DFT results

compound  space group  case  theory  distance from the Te atom to its nearest neighbour, Al (charge +1) [Å]  displacement of the Te atom from the lattice site (charge +1) [Å]
zinc-blende AlAs  F-43m  Te on As's site  HSE06  2.67  0.01